compound & space group & system & functional & calculated energy band gap [eV] \\
\hline
BCGeV & R3m & atomically thin sheet, 3 layers & LDA & 0.00 \\
SZr & - & (10-10) thin film, about 12 Å thick & HSE & 0.00 \\
SeTeV & P3m1 & atomically thin sheet, 2 layers & PBE+D3(BJ) & 0.00 \\
CdTe2Zn(11-20) & P3m1 & 6.6 Å film & PBE0@PBE & 3.37 \\